Relaxed structures from a DFT study of the Ga vacancy at the perfect screw dislocation in GaAs (F-43m)

They can include metastable forms and reference structures, such as a clean host or a free molecule. Learned potentials proposed many of the starting structures, and made any amorphous part.

The defect in the dipole's cell (As288Ga287, charge -1), relaxed in r2SCAN:
575
Lattice="21.2493 -19.6576 2.0034 20.655 19.6576 -2.0062 0 0 16.0337" pbc="T T T"
Ga 30.11 10.233 -0.98
As 27.782 9.459 -0.762
Ga 13.842 6.892 -0.672
As 13.844 9.345 -0.743
As 25.475 6.183 -0.57
Ga 16.157 10.183 -0.596
Ga 23.13 10.259 -0.572
As 16.151 12.638 -0.563
Ga 25.433 13.556 -0.6
As 18.517 6.124 -0.501
Ga 20.829 6.964 -0.487
As 20.815 9.42 -0.531
As 23.117 12.718 -0.512
Ga 18.46 13.478 -0.476
Ga 18.549 3.671 -0.354
As 18.433 15.932 -0.332
Ga 20.733 16.784 -0.301
Ga 16.438 0.381 -0.038
Ga 40.711 0.4 0.023
As 20.655 19.233 -0.038
As 28.241 -0.248 0.12
Ga 5.787 0.483 0.111
As 25.732 -3.638 0.398
Ga 14.127 -2.953 0.385
As 5.688 2.923 0.384
Ga 35.94 3.6 0.411
Ga 28.014 -2.665 0.462
As 33.633 2.732 0.541
Ga 8.004 3.697 0.621
As 11.857 -3.88 0.693
As 8.01 6.163 0.736
As 30.397 -6.932 0.843
Ga 11.814 -6.296 0.77
Ga 31.28 6.941 0.876
As 10.335 9.405 0.986
As 31.289 9.403 0.973
As 9.462 -6.968 1.114
Ga 28.971 3.689 1.069
Ga 10.331 6.944 1.066
Ga 32.697 -6.1 1.186
As 32.666 -3.609 1.25
As 28.96 6.158 1.178
Ga 12.665 10.186 1.207
As 12.732 2.785 1.335
Ga 26.621 10.276 1.281
As 15.022 6.091 1.378
Ga 24.311 6.993 1.441
As 17.327 9.38 1.425
As 24.3 9.452 1.416
As 26.619 12.739 1.357
Ga 14.974 13.46 1.423
Ga 7.043 -2.767 1.524
Ga 15.037 3.633 1.526
As 21.997 6.155 1.526
Ga 17.337 6.923 1.479
Ga 19.64 10.217 1.474
As 19.626 12.673 1.522
Ga 21.936 13.515 1.517
As 4.742 -3.64 1.579
Ga 34.997 -2.895 1.58
As 26.662 2.899 1.56
As 10.717 -0.567 1.662
As 19.718 2.85 1.688
Ga 22.023 3.697 1.665
As 21.899 15.968 1.673
As 34.811 -0.445 1.85
Ga 26.68 0.426 1.806
Ga 12.952 0.37 1.923
As 17.515 -0.452 2.031
As 24.394 -0.396 2.009
Ga 2.278 0.438 2
Ga 19.812 0.403 1.979
Ga 37.159 0.376 1.989
As 6.959 -0.332 2.094
As 19.999 -16.807 2.286
Ga 22.302 -15.954 2.304
As 22.21 -3.689 2.3
Ga 17.577 -2.904 2.28
Ga 24.517 -2.838 2.33
As 22.281 -13.499 2.442
As 19.926 -6.987 2.445
As 15.274 -3.751 2.406
As 37.15 2.819 2.365
Ga 4.531 3.731 2.405
Ga 17.616 -12.747 2.486
Ga 24.593 -12.66 2.517
As 17.618 -10.286 2.54
As 24.593 -10.203 2.549
Ga 19.932 -9.444 2.492
Ga 15.281 -6.206 2.539
Ga 22.237 -6.142 2.451
As 15.302 -13.587 2.578
As 26.913 -6.902 2.615
As 29.244 -3.619 2.624
Ga 10.614 -2.913 2.613
Ga 26.907 -9.356 2.684
As 9.178 3.013 2.723
Ga 32.509 3.599 2.678
Ga 12.963 -9.481 2.752
As 12.97 -7.029 2.771
Ga 29.243 -6.086 2.798
As 32.465 6.076 2.811
Ga 30.112 10.24 3.026
Ga 9.078 0.608 3.069
As 11.525 6.109 3.139
As 33.912 -7.018 3.184
Ga 8.291 -6.101 3.183
As 30.119 3.001 3.153
Ga 11.528 3.642 3.233
Ga 27.797 6.972 3.219
As 27.79 9.439 3.247
Ga 13.844 6.919 3.337
As 13.833 9.381 3.263
As 8.316 -3.629 3.359
Ga 31.535 -2.956 3.352
As 25.474 6.18 3.44
Ga 16.153 10.193 3.41
Ga 23.125 10.251 3.435
As 16.143 12.65 3.44
Ga 25.429 13.547 3.401
As 18.509 6.112 3.507
Ga 20.822 6.955 3.52
As 20.811 9.412 3.477
As 23.114 12.708 3.494
Ga 18.455 13.486 3.531
As 36.21 -3.741 3.551
Ga 3.545 -2.834 3.643
As 16.224 2.81 3.592
Ga 25.497 3.723 3.553
Ga 38.512 -2.899 3.687
As 23.191 2.886 3.692
Ga 18.537 3.656 3.656
As 18.424 15.942 3.676
Ga 20.726 16.792 3.71
Ga 29.825 0.728 3.785
As 38.433 -0.447 3.925
As 3.387 -0.395 3.985
As 20.973 -0.425 4.008
As 27.742 -0.406 3.996
Ga 16.275 0.371 3.975
Ga 23.255 0.438 3.976
Ga 33.904 0.393 4.042
Ga 40.732 0.402 3.989
As 20.632 19.241 3.981
As 13.945 -0.482 4.074
Ga 5.654 0.439 4.074
As 23.477 -16.771 4.283
Ga 18.81 -16.002 4.318
As 18.741 -3.728 4.299
Ga 21.043 -2.875 4.272
Ga 18.761 -6.182 4.443
As 25.692 -3.65 4.414
Ga 14.082 -2.927 4.391
As 5.709 2.907 4.394
Ga 35.984 3.633 4.44
As 18.795 -13.544 4.468
As 25.76 -13.474 4.528
Ga 21.107 -12.7 4.455
As 21.102 -10.243 4.499
Ga 23.417 -9.403 4.537
As 16.452 -7.025 4.528
As 23.409 -6.946 4.483
Ga 28.018 -2.843 4.529
As 31.699 -0.618 4.459
Ga 14.133 -12.776 4.628
Ga 16.452 -9.482 4.56
Ga 25.724 -6.106 4.576
As 33.675 2.795 4.623
Ga 28.074 -12.654 4.702
As 14.14 -10.32 4.705
As 28.076 -10.203 4.71
As 11.747 -3.663 4.679
Ga 7.998 3.832 4.681
Ga 11.76 -6.149 4.77
As 7.988 6.254 4.76
Ga 30.404 -9.425 4.942
As 30.413 -6.972 4.862
Ga 31.292 6.922 4.884
As 10.341 9.409 5
As 31.287 9.388 4.972
As 9.452 -6.951 5.13
Ga 10.335 6.953 5.074
Ga 32.766 -6.304 5.196
As 28.963 6.157 5.207
As 32.807 -3.886 5.276
Ga 28.94 3.699 5.319
Ga 12.669 10.177 5.252
Ga 26.611 10.274 5.277
As 12.726 2.735 5.374
As 15.016 6.074 5.382
As 17.324 9.376 5.429
As 24.295 9.446 5.423
As 26.604 12.732 5.364
Ga 14.984 13.446 5.449
Ga 7.061 -2.811 5.498
Ga 15.035 3.609 5.543
As 21.992 6.154 5.534
Ga 17.333 6.916 5.487
Ga 24.305 6.988 5.452
Ga 19.64 10.217 5.48
As 19.628 12.675 5.525
Ga 21.941 13.519 5.522
As 4.747 -3.656 5.579
Ga 35.079 -2.953 5.582
As 26.629 2.909 5.593
Ga 9.043 0.554 5.675
As 19.718 2.85 5.694
Ga 22.023 3.699 5.677
As 21.91 15.976 5.675
As 35.137 -0.502 5.92
As 17.509 -0.461 5.981
As 6.833 -0.389 6.025
As 24.38 -0.395 6.035
Ga 2.273 0.439 6.042
Ga 19.794 0.4 5.96
Ga 37.381 0.377 6.007
Ga 26.653 0.474 5.983
Ga 12.861 0.329 6.138
As 19.999 -16.808 6.285
Ga 22.303 -15.961 6.305
As 22.204 -3.689 6.317
Ga 17.565 -2.909 6.276
As 22.283 -13.506 6.448
As 15.265 -3.762 6.387
Ga 24.509 -2.84 6.365
As 37.193 2.812 6.375
Ga 4.528 3.728 6.387
Ga 17.624 -12.736 6.497
Ga 24.594 -12.665 6.527
Ga 19.933 -9.44 6.504
As 19.924 -6.985 6.459
Ga 15.277 -6.216 6.533
Ga 22.236 -6.143 6.465
As 15.311 -13.568 6.601
As 17.62 -10.279 6.554
As 24.587 -10.212 6.558
As 26.899 -6.937 6.62
As 29.232 -3.682 6.646
Ga 12.958 -9.488 6.726
Ga 26.906 -9.392 6.688
As 12.959 -7.031 6.717
As 9.172 2.868 6.656
Ga 29.224 -6.137 6.803
Ga 10.613 -3.015 6.826
Ga 32.43 3.633 6.766
As 32.459 6.1 6.838
As 31.672 -0.639 6.999
Ga 30.109 10.227 7.033
As 10.704 -0.589 7.084
As 11.51 6.1 7.145
Ga 8.27 -6.11 7.201
Ga 31.58 -3.068 7.191
Ga 11.483 3.639 7.21
Ga 27.777 7.007 7.233
As 27.779 9.457 7.244
As 33.919 -7.031 7.265
As 30.123 2.842 7.284
Ga 13.843 6.888 7.345
As 13.845 9.341 7.276
As 8.274 -3.652 7.398
Ga 16.158 10.178 7.421
Ga 23.128 10.258 7.444
Ga 25.431 13.558 7.411
As 18.516 6.123 7.517
As 25.468 6.179 7.452
Ga 20.829 6.962 7.532
As 20.813 9.42 7.486
As 16.154 12.633 7.456
As 23.115 12.717 7.504
Ga 18.462 13.476 7.542
As 36.219 -3.76 7.597
Ga 3.558 -2.824 7.643
As 16.25 2.817 7.609
Ga 25.488 3.724 7.617
Ga 38.518 -2.908 7.712
As 23.18 2.885 7.708
Ga 18.551 3.669 7.668
As 18.437 15.93 7.689
Ga 20.736 16.785 7.717
Ga 33.834 0.327 7.867
As 38.459 -0.461 8.005
As 3.48 -0.381 8
As 20.927 -0.422 8.02
As 27.781 -0.395 8.023
Ga 16.443 0.381 7.985
Ga 23.216 0.437 7.999
Ga 40.736 0.402 8.032
As 20.654 19.234 7.986
As 14.198 -0.503 8.065
Ga 5.785 0.483 8.127
As 23.471 -16.768 8.294
Ga 18.835 -15.99 8.329
As 18.724 -3.721 8.307
Ga 21.027 -2.871 8.284
As 25.697 -3.663 8.425
Ga 14.127 -2.954 8.402
Ga 29.997 0.55 8.361
As 5.686 2.922 8.401
Ga 35.979 3.606 8.436
As 18.806 -13.538 8.476
As 25.762 -13.474 8.54
Ga 21.115 -12.697 8.461
As 21.106 -10.243 8.506
Ga 23.419 -9.403 8.547
As 16.439 -7.016 8.539
As 23.409 -6.95 8.492
Ga 18.751 -6.177 8.452
Ga 28.011 -2.818 8.533
Ga 14.129 -12.752 8.647
Ga 16.444 -9.474 8.572
Ga 25.725 -6.115 8.585
As 33.674 2.732 8.603
Ga 8.003 3.694 8.638
Ga 28.07 -12.635 8.747
As 14.123 -10.286 8.715
As 28.076 -10.187 8.738
As 11.857 -3.882 8.71
Ga 11.813 -6.299 8.786
As 8.009 6.16 8.754
As 30.407 -6.961 8.874
Ga 31.29 6.952 8.912
Ga 30.411 -9.421 8.958
As 10.336 9.396 9.011
As 31.293 9.412 8.989
As 9.461 -6.973 9.128
Ga 10.33 6.937 9.087
Ga 32.723 -6.177 9.222
As 28.946 6.241 9.209
Ga 12.668 10.169 9.235
As 32.721 -3.707 9.312
Ga 28.965 3.812 9.283
Ga 26.616 10.285 9.29
As 12.732 2.785 9.353
As 15.021 6.092 9.397
As 17.326 9.38 9.445
As 24.299 9.452 9.432
As 26.617 12.746 9.367
Ga 14.979 13.448 9.447
Ga 7.041 -2.767 9.54
Ga 15.037 3.634 9.545
As 21.997 6.154 9.546
Ga 17.337 6.923 9.497
Ga 24.31 6.993 9.469
Ga 19.64 10.218 9.492
As 19.625 12.673 9.541
Ga 21.935 13.516 9.534
As 4.739 -3.639 9.594
Ga 35.043 -2.933 9.597
As 26.674 2.901 9.605
As 10.717 -0.566 9.678
As 19.722 2.85 9.712
Ga 22.028 3.697 9.702
As 21.897 15.968 9.694
As 34.922 -0.488 9.913
Ga 12.952 0.37 9.941
As 24.362 -0.395 10.041
Ga 2.277 0.438 10.02
Ga 19.817 0.404 10.025
Ga 26.637 0.434 9.996
Ga 37.235 0.373 10.011
As 17.519 -0.45 10.06
As 6.956 -0.331 10.111
As 20.007 -16.806 10.302
Ga 22.308 -15.952 10.32
As 22.202 -3.69 10.319
Ga 17.578 -2.902 10.303
As 15.275 -3.75 10.425
Ga 24.506 -2.837 10.37
As 37.169 2.814 10.392
Ga 4.531 3.731 10.423
As 22.283 -13.498 10.459
Ga 17.623 -12.744 10.504
Ga 24.593 -12.661 10.535
Ga 19.932 -9.443 10.51
As 19.923 -6.987 10.463
Ga 22.233 -6.142 10.47
As 15.309 -13.585 10.601
As 17.619 -10.285 10.557
As 24.592 -10.204 10.567
As 26.91 -6.906 10.633
Ga 15.282 -6.204 10.557
As 29.267 -3.629 10.649
Ga 10.615 -2.912 10.628
Ga 26.905 -9.36 10.702
As 9.177 3.013 10.741
Ga 32.476 3.632 10.75
Ga 12.967 -9.476 10.771
As 12.971 -7.025 10.787
Ga 29.24 -6.093 10.813
As 32.481 6.104 10.842
Ga 30.069 0.602 10.937
Ga 30.114 10.255 11.043
Ga 9.077 0.607 11.085
As 33.919 -7.041 11.23
Ga 8.291 -6.098 11.196
As 30.136 3.021 11.244
As 11.525 6.108 11.16
Ga 31.586 -2.929 11.35
Ga 11.527 3.641 11.252
Ga 27.78 7.028 11.26
As 13.833 9.379 11.292
As 27.783 9.48 11.263
As 8.317 -3.627 11.373
Ga 13.844 6.918 11.36
Ga 16.153 10.193 11.432
Ga 25.43 13.546 11.418
As 18.509 6.114 11.525
As 25.477 6.18 11.462
Ga 20.823 6.957 11.54
As 20.811 9.414 11.494
Ga 23.126 10.254 11.453
As 16.141 12.648 11.468
As 23.115 12.71 11.51
As 36.218 -3.759 11.588
As 16.225 2.812 11.61
Ga 25.519 3.718 11.612
Ga 18.453 13.486 11.553
Ga 38.515 -2.905 11.711
Ga 3.543 -2.835 11.661
As 23.208 2.885 11.722
Ga 18.537 3.658 11.677
As 18.419 15.941 11.703
Ga 20.72 16.791 11.732
As 38.438 -0.455 11.973
As 3.384 -0.395 12.006
As 21.009 -0.415 12.049
As 27.958 -0.31 11.971
Ga 16.274 0.373 11.997
Ga 33.924 0.378 12.046
Ga 40.731 0.4 12.02
As 20.627 19.24 12.011
As 13.944 -0.48 12.093
Ga 5.651 0.44 12.093
Ga 23.31 0.439 12.056
As 23.477 -16.771 12.302
Ga 18.822 -15.999 12.338
As 18.749 -3.721 12.319
Ga 21.052 -2.866 12.299
As 31.726 -0.606 12.254
As 25.708 -3.629 12.426
Ga 14.084 -2.924 12.41
As 5.709 2.908 12.411
As 18.801 -13.541 12.486
As 25.76 -13.473 12.546
Ga 21.111 -12.696 12.473
As 21.106 -10.238 12.516
As 16.458 -7.017 12.546
As 23.415 -6.938 12.498
Ga 18.768 -6.175 12.462
Ga 28.02 -2.755 12.506
Ga 35.969 3.63 12.46
Ga 16.459 -9.472 12.58
Ga 23.42 -9.395 12.555
Ga 25.729 -6.086 12.59
Ga 14.144 -12.76 12.652
Ga 28.074 -12.653 12.719
As 14.149 -10.306 12.724
As 28.075 -10.202 12.728
As 11.749 -3.657 12.695
As 33.676 2.787 12.653
Ga 7.997 3.834 12.699
Ga 11.762 -6.142 12.787
As 7.988 6.256 12.777
As 30.404 -6.965 12.882
Ga 31.289 6.96 12.91
Ga 30.399 -9.416 12.96
As 10.337 9.417 13.017
As 31.295 9.419 12.988
As 9.453 -6.939 13.144
Ga 10.334 6.96 13.092
Ga 32.752 -6.285 13.222
As 28.963 6.217 13.212
As 32.783 -3.876 13.303
Ga 12.663 10.193 13.275
Ga 26.611 10.282 13.306
As 12.725 2.735 13.391
Ga 29.008 3.775 13.378
As 15.016 6.074 13.402
As 17.326 9.377 13.448
As 24.296 9.45 13.441
As 26.604 12.737 13.385
Ga 7.062 -2.81 13.514
Ga 17.333 6.918 13.505
Ga 24.308 6.993 13.471
Ga 19.641 10.218 13.498
As 19.63 12.675 13.544
Ga 14.973 13.46 13.469
Ga 21.942 13.519 13.539
As 4.748 -3.657 13.596
Ga 35.048 -2.951 13.597
As 26.698 2.917 13.616
Ga 15.034 3.61 13.56
As 21.995 6.156 13.551
Ga 9.042 0.555 13.692
As 19.719 2.851 13.711
Ga 22.026 3.7 13.694
As 21.911 15.975 13.693
As 17.515 -0.457 13.999
As 35.084 -0.512 13.965
As 6.833 -0.389 14.042
Ga 19.803 0.402 13.983
Ga 37.328 0.368 14.043
As 24.569 -0.351 14.068
Ga 2.269 0.438 14.065
Ga 26.955 0.478 14.091
Ga 12.857 0.33 14.155
As 20 -16.809 14.308
Ga 22.302 -15.961 14.325
As 22.234 -3.668 14.332
Ga 17.571 -2.904 14.294
As 15.27 -3.755 14.404
Ga 24.543 -2.798 14.383
As 37.18 2.809 14.395
Ga 4.527 3.731 14.405
As 22.284 -13.505 14.466
Ga 17.627 -12.731 14.515
Ga 24.594 -12.661 14.544
Ga 19.939 -9.431 14.521
As 19.937 -6.974 14.476
Ga 22.25 -6.125 14.481
As 15.318 -13.566 14.62
As 17.627 -10.273 14.571
As 24.588 -10.208 14.574
As 26.9 -6.926 14.63
Ga 15.283 -6.208 14.551
As 29.215 -3.636 14.633
Ga 12.966 -9.471 14.743
Ga 26.905 -9.38 14.703
As 12.965 -7.017 14.733
As 9.172 2.87 14.672
Ga 29.211 -6.082 14.805
Ga 10.613 -3.013 14.843
As 31.331 -0.418 14.755
Ga 32.329 3.67 14.776
As 32.471 6.13 14.847
Ga 31.541 -2.84 15.119
As 10.701 -0.588 15.102
Ga 8.271 -6.107 15.22
As 30.13 2.667 15.174
Ga 11.482 3.641 15.226
As 11.51 6.103 15.16
As 33.906 -7.013 15.289
Ga 27.791 7.007 15.258
As 8.274 -3.649 15.415
As 36.193 -3.747 15.621
As 16.248 2.817 15.624
Ga 25.496 3.724 15.592
Ga 38.493 -2.906 15.734
Ga 3.56 -2.826 15.662
As 23.188 2.885 15.716
Ga 33.567 0.286 15.801
As 38.427 -0.459 16.034
As 3.483 -0.382 16.017
As 20.965 -0.415 16.025
Ga 23.275 0.43 15.979
As 14.194 -0.502 16.079
As 23.47 -16.768 16.314
Ga 18.822 -15.994 16.348
As 18.735 -3.715 16.322
Ga 21.041 -2.864 16.293
As 18.804 -13.539 16.493
Ga 21.113 -12.695 16.479
As 21.109 -10.239 16.523
As 23.421 -6.939 16.508
Ga 18.759 -6.17 16.468
As 25.763 -13.471 16.557
Ga 16.45 -9.464 16.588
Ga 23.422 -9.394 16.564
As 16.447 -7.007 16.555
Ga 25.738 -6.09 16.595
Ga 14.132 -12.734 16.659
As 14.132 -10.272 16.73
Ga 28.071 -12.627 16.763
As 28.077 -10.178 16.752
Ga 30.409 -9.395 16.969
